r2SCAN+U+rVV10 gives MnRuBr6 (P312, #149) (remark: the magnetic order is undecided) a largest atomic moment of 4.45 μB, a magnetisation of 0.16 T, a size of the spin polarisation at Fermi level of 100 % and a lead of parallel spins over the best other order of -45 meV per magnetic atom.

HSEsol predicts that CsAlTeS (Ima2, #46) has a volume of 32.1 Å³ per atom.

HSE06 predicts that PbBiCuFe2S6 (Cm, #8) has a band gap by HSE06 of 1.52 eV.

r2SCAN+rVV10 gives Cs2NaVTe4 (C2, #5) a formation energy of -0.88 eV per atom.

r2SCAN+U gives Ce3BiO4Cl4 (Pmm2, #25) (remark: the magnetic order is undecided) a net magnetic moment of 0.25 μB per atom.

r2SCAN predicts that ScMgCuHg (F-43m) has a density of 7.58 g/cm³, a cohesive energy of 2.82 eV/atom and a states at Fermi level of 0.52 per eV per atom.

r2SCAN predicts that K4PbO4 (I-42m) has a density of 3.92 g/cm³, an energy above competing phases of 110 meV/atom and a cohesive energy of 3.25 eV/atom.

r2SCAN predicts that ordered Cs0.5Li0.5Pb (I-42d, #122) has a volume of 39.6 Å³ per atom.

r2SCAN gives PbHgF4 (Fddd, #70) a formation energy of -2.09 eV per atom.

PBE gives Li4Ir2GaPb (I-42d, #122) a formation energy of -0.29 eV per atom.

r2SCAN+rVV10 gives K3TaTe5 (P-62m, #189) a density of 5.21 g/cm³, a cohesive energy of 3.46 eV/atom and a states at Fermi level of 0.294 per eV per atom.

r2SCAN predicts that CoAsTe (P21/c, #14) has a volume of 18.4 Å³ per atom.

r2SCAN predicts that Ta2Ni2Ru (I4/mmm) has a bulk modulus of 252 GPa.

HSEsol gives CsTaCl6 (P63mc) a net magnetic moment of 0.00 μB per atom.

r2SCAN gives MnPt (P4/mmm, #123) a formation energy of -0.76 eV per atom.

r2SCAN+rVV10 gives HgAu2S2 (P41212, #92) a formation energy of -0.14 eV per atom.

PBE predicts that TiNbV4 (F-43m, #216) has a computed band gap of 0.00 eV.

HSE06 predicts that CaLa2Te4 (I-42d) has a computed band gap of 1.83 eV.

r2SCAN predicts that Lu2OsO5 (C2/m, #12) has a largest atomic moment of 0.52 μB, a magnetisation of 0.12 T, a size of the spin polarisation at Fermi level of 100 % and a lead of parallel spins over the best other order of 0.0 meV per magnetic atom.

r2SCAN+rVV10 gives BiThN2I (Cmcm, #63) a net magnetic moment of 0.00 μB per atom.

r2SCAN+rVV10 gives Ba(NH2)I (Pnma) a volume of 22.3 Å³ per atom.

r2SCAN predicts that Sr4FeO5 (Pmmm, #47) has a density of 5.08 g/cm³, an energy above competing phases of 37 meV/atom and a cohesive energy of 5.28 eV/atom.

DD-r2SCANH with spin-orbit coupling gives Ba3Sn2O4Te3 (R3m, #160) an excess of the least direct gap over the band gap by DD-r2SCANH of 0.10 eV.

r2SCAN+rVV10 gives Cs2PdCl4 (Cmce, #64) a formation energy of -1.71 eV per atom.

r2SCAN gives Mn2Ni3Ga3 (P63/mcm, #193) a volume of 13.3 Å³ per atom.

r2SCAN+rVV10 fit to orders, Monte Carlo gives CrSCl (Pmma, #51) (transition: Néel) a Néel temperature by the fit to orders of 284 K.

r2SCAN+rVV10 gives Cs2Mn4SnSb2 (I4/mmm) a largest atomic moment of 4.26 μB, a magnetisation of 0.00 T and a lead of parallel spins over the best other order of -230 meV per magnetic atom.

r2SCAN+U predicts that CsLaCe2Br10 (I4/mmm, #139) (remark: the magnetic order is undecided) has a largest atomic moment of 1.00 μB, a magnetisation of 0.05 T and a lead of parallel spins over the best other order of 0.0 meV per magnetic atom.

r2SCAN gives K2PbO3 (C2/m, #12) a computed least direct gap of 1.74 eV.

r2SCAN+rVV10 gives layered perovskite LiLaTiO4 a formation energy of -3.36 eV per atom.

r2SCAN gives Sc2Ti2MnRh5 (R-3m, #166) a formation energy of -0.88 eV per atom.

HSE06 gives Cs2ZrBiAs (C2/m) a computed least direct gap of 0.92 eV.